First-principles data

Within a collision-limit estimate on PBE0-D3(BJ), the gas-phase reaction BMe2(SiH3) → BMe(SiH3) + Me (remark: not checked against measurements) is found to have an upper-bound log10 k(p→∞) at 200 °C, with k in s⁻¹ of -26.4, an upper-bound log10 k(p→∞) at 300 °C, with k in s⁻¹ of -18.5 and an upper-bound log10 k(p→∞) at 400 °C, with k in s⁻¹ of -13.0. the gas-phase reaction ZrCl3(OSiH3) → ZrCl2(OSiH3) + Cl was studied in a collision-limit estimate on r²SCAN-D4//PBE0-D3(BJ) (remark: not checked against measurements), where its upper-bound log10 k(p→∞) at 200 °C, with k in s⁻¹ equals -36.4, its upper-bound log10 k(p→∞) at 300 °C, with k in s⁻¹ equals -27.0 and its upper-bound log10 k(p→∞) at 400 °C, with k in s⁻¹ equals -20.4. Within a collision-limit estimate on r²SCAN-D4//PBE0-D3(BJ), the gas-phase reaction TiI(OMe)3 → Ti(OMe)3 + I (remark: not checked against measurements) is found to have an upper-bound log10 k(p→∞) at 200 °C, with k in s⁻¹ of -15.4, an upper-bound log10 k(p→∞) at 300 °C, with k in s⁻¹ of -9.6 and an upper-bound log10 k(p→∞) at 400 °C, with k in s⁻¹ of -5.6. the gas-phase reaction Cu(acac)(PF3) → Cu(acac) + PF3 (acac: acetylacetonato) was studied in a collision-limit estimate on PBE0-D3(BJ) (remark: not checked against measurements), where its upper-bound log10 k(p→∞) at 200 °C, with k in s⁻¹ equals 2.6, its upper-bound log10 k(p→∞) at 300 °C, with k in s⁻¹ equals 5.3 and its upper-bound log10 k(p→∞) at 400 °C, with k in s⁻¹ equals 7.3. the gas-phase reaction Zr(OH)(OMe)3 → Zr(OH)(OMe)2 + OMe was studied in a collision-limit estimate on ωB97M-V//PBE0-D3(BJ) (remark: not checked against measurements), where its upper-bound log10 k(p→∞) at 200 °C, with k in s⁻¹ equals -32.9, its upper-bound log10 k(p→∞) at 300 °C, with k in s⁻¹ equals -23.9 and its upper-bound log10 k(p→∞) at 400 °C, with k in s⁻¹ equals -17.5. the gas-phase reaction MgCp(OSiMe3) → MgCp + OSiMe3 was studied in a collision-limit estimate on CCSD(T)//PBE0-D3(BJ) (remark: not checked against measurements), where its upper-bound log10 k(p→∞) at 200 °C, with k in s⁻¹ equals -36.6, its upper-bound log10 k(p→∞) at 300 °C, with k in s⁻¹ equals -27.0 and its upper-bound log10 k(p→∞) at 400 °C, with k in s⁻¹ equals -20.3. Within a collision-limit estimate on PBE0-D3(BJ), the gas-phase reaction In(NMe2)2(OH) → In(NMe2)(OH) + NMe2 (remark: not checked against measurements) is found to have an upper-bound log10 k(p→∞) at 200 °C, with k in s⁻¹ of -2.7 and an upper-bound log10 k(p→∞) at 300 °C, with k in s⁻¹ of 1.3. the gas-phase reaction B(SiCl3)Cl2 → BCl2 + SiCl3 was studied in a collision-limit estimate on PBE0-D3(BJ) (remark: not checked against measurements), where its upper-bound log10 k(p→∞) at 200 °C, with k in s⁻¹ equals -19.4, its upper-bound log10 k(p→∞) at 300 °C, with k in s⁻¹ equals -12.6 and its upper-bound log10 k(p→∞) at 400 °C, with k in s⁻¹ equals -7.9. the gas-phase reaction Rh(iPr-amd)(chd) → Rh(iPr-amd) + chd (chd: 1,3-cyclohexadiene, iPr-amd: N,N'-diisopropylacetamidinato) was studied in a collision-limit estimate on ωB97M-V//PBE0-D3(BJ) (remark: not checked against measurements; unsure, as CCSD(T) disagrees; a ground state's spin is unsure), where its upper-bound log10 k(p→∞) at 400 °C, with k in s⁻¹ equals -2.2. the gas-phase reaction [La(OMe)3]2 → 2 La(OMe)3 was studied in a collision-limit estimate on ωB97M(2)//PBE0-D3(BJ) (remark: not checked against measurements), where its upper-bound log10 k(p→∞) at 200 °C, with k in s⁻¹ equals -4.9, its upper-bound log10 k(p→∞) at 300 °C, with k in s⁻¹ equals -0.7 and its upper-bound log10 k(p→∞) at 400 °C, with k in s⁻¹ equals 2.2. Within a collision-limit estimate on CCSD(T)//PBE0-D3(BJ), the gas-phase reaction Mn(OAc)2 → Mn(OAc) + OAc (remark: not checked against measurements; the program warned about an electronic state) is found to have an upper-bound log10 k(p→∞) at 200 °C, with k in s⁻¹ of -34.0, an upper-bound log10 k(p→∞) at 300 °C, with k in s⁻¹ of -24.8 and an upper-bound log10 k(p→∞) at 400 °C, with k in s⁻¹ of -18.3. Within a collision-limit estimate on CCSD(T)//PBE0-D3(BJ), the gas-phase reaction [AlMe2(SMe)]2 → 2 AlMe2(SMe) (remark: not checked against measurements) is found to have an upper-bound log10 k(p→∞) at 200 °C, with k in s⁻¹ of 1.5, an upper-bound log10 k(p→∞) at 300 °C, with k in s⁻¹ of 4.8 and an upper-bound log10 k(p→∞) at 400 °C, with k in s⁻¹ of 7.1. Within a collision-limit estimate on PBE0-D3(BJ), the gas-phase reaction Mo(PF3)6 → Mo(PF3)5 + PF3 (remark: not checked against measurements) is found to have an upper-bound log10 k(p→∞) at 200 °C, with k in s⁻¹ of 0.1. the gas-phase reaction InMe2(GeH3) → InMe2 + GeH3 was studied in a collision-limit estimate on ωB97M(2)//PBE0-D3(BJ) (remark: not checked against measurements), where its upper-bound log10 k(p→∞) at 200 °C, with k in s⁻¹ equals -10.9, its upper-bound log10 k(p→∞) at 300 °C, with k in s⁻¹ equals -5.9 and its upper-bound log10 k(p→∞) at 400 °C, with k in s⁻¹ equals -2.4. Within a collision-limit estimate on CCSD(T)//PBE0-D3(BJ), the gas-phase reaction ZnCl(Me-amd) → ZnCl + Me-amd (Me-amd: N,N'-dimethylacetamidinato) (remark: not checked against measurements; the program warned about an electronic state) is found to have an upper-bound log10 k(p→∞) at 200 °C, with k in s⁻¹ of -23.9, an upper-bound log10 k(p→∞) at 300 °C, with k in s⁻¹ of -16.4 and an upper-bound log10 k(p→∞) at 400 °C, with k in s⁻¹ of -11.1. Within a collision-limit estimate on CCSD(T)//PBE0-D3(BJ), the gas-phase reaction CuI → Cu + I (remark: not checked against measurements; the program warned about an electronic state) is found to have an upper-bound log10 k(p→∞) at 200 °C, with k in s⁻¹ of -15.6, an upper-bound log10 k(p→∞) at 300 °C, with k in s⁻¹ of -10.4 and an upper-bound log10 k(p→∞) at 400 °C, with k in s⁻¹ of -6.7. the gas-phase reaction TiCl(OMe)3 → Ti(OMe)3 + Cl was studied in a collision-limit estimate on ωB97M(2)//PBE0-D3(BJ) (remark: not checked against measurements), where its upper-bound log10 k(p→∞) at 200 °C, with k in s⁻¹ equals -28.6, its upper-bound log10 k(p→∞) at 300 °C, with k in s⁻¹ equals -20.5 and its upper-bound log10 k(p→∞) at 400 °C, with k in s⁻¹ equals -14.8. the gas-phase reaction MoCl5(PH3) → MoCl5 + PH3 was studied in a collision-limit estimate on ωB97M-V//PBE0-D3(BJ) (remark: not checked against measurements), where its upper-bound log10 k(p→∞) at 200 °C, with k in s⁻¹ equals 11.1, its upper-bound log10 k(p→∞) at 300 °C, with k in s⁻¹ equals 12.2 and its upper-bound log10 k(p→∞) at 400 °C, with k in s⁻¹ equals 13.0. the gas-phase reaction AlH2(CF3) → AlH(CF3) + H was studied in a collision-limit estimate on r²SCAN-D4//PBE0-D3(BJ) (remark: not checked against measurements), where its upper-bound log10 k(p→∞) at 200 °C, with k in s⁻¹ equals -20.3. Within a collision-limit estimate on ωB97M(2)//PBE0-D3(BJ), the gas-phase reaction [RhCl(CO)2]2 → 2 RhCl(CO)2 (remark: not checked against measurements) is found to have an upper-bound log10 k(p→∞) at 200 °C, with k in s⁻¹ of -10.3, an upper-bound log10 k(p→∞) at 300 °C, with k in s⁻¹ of -5.0 and an upper-bound log10 k(p→∞) at 400 °C, with k in s⁻¹ of -1.3. Within a collision-limit estimate on PBE0-D3(BJ), the gas-phase reaction In(CF3)Cl2 → In(CF3)Cl + Cl (remark: not checked against measurements) is found to have an upper-bound log10 k(p→∞) at 200 °C, with k in s⁻¹ of -22.3, an upper-bound log10 k(p→∞) at 300 °C, with k in s⁻¹ of -15.4 and an upper-bound log10 k(p→∞) at 400 °C, with k in s⁻¹ of -10.6. the gas-phase reaction ZrCpF3 → ZrCpF2 + F was studied in a collision-limit estimate on ωB97M(2)//PBE0-D3(BJ) (remark: not checked against measurements), where its upper-bound log10 k(p→∞) at 200 °C, with k in s⁻¹ equals -51.7, its upper-bound log10 k(p→∞) at 300 °C, with k in s⁻¹ equals -39.7 and its upper-bound log10 k(p→∞) at 400 °C, with k in s⁻¹ equals -31.3. the gas-phase reaction TaCpCl4 → TaCl4 + Cp was studied in a collision-limit estimate on r²SCAN-D4//PBE0-D3(BJ) (remark: not checked against measurements), where its upper-bound log10 k(p→∞) at 200 °C, with k in s⁻¹ equals -8.1, its upper-bound log10 k(p→∞) at 300 °C, with k in s⁻¹ equals -3.2 and its upper-bound log10 k(p→∞) at 400 °C, with k in s⁻¹ equals 0.2. the gas-phase reaction Al(SiH3)3 → Al(SiH3)2 + SiH3 was studied in a collision-limit estimate on PBE0-D3(BJ) (remark: not checked against measurements), where its upper-bound log10 k(p→∞) at 200 °C, with k in s⁻¹ equals -11.7, its upper-bound log10 k(p→∞) at 300 °C, with k in s⁻¹ equals -6.5 and its upper-bound log10 k(p→∞) at 400 °C, with k in s⁻¹ equals -2.8.